| Crystal | Case | Functional | Remark | 2D density of N(film)···Nb(electrode) close contacts [per nm²] | Minimum N(film)–Nb(electrode) interatomic distance d_min [Å] | Average N(film)–Nb(electrode) contact distance [Å] | 2D density of Al(film)···Nb(electrode) close contacts [per nm²] | Minimum Al(film)–Nb(electrode) interatomic distance d_min [Å] | Average Al(film)–Nb(electrode) contact distance [Å] |
|---|---|---|---|---|---|---|---|---|---|
| short-circuited metal-insulator-metal stack (metal: Nb(110), insulator: wurtzite AlN(0001)) | 8 cation planes thick, bcc Nb strained to fit the film, abrupt single-domain model, at the interface that the polarization points away from | r²SCAN+rVV10 | not checked against measurements | 16.5 | 2.11 | 2.31 | 34.5 | 2.84 | 3.16 |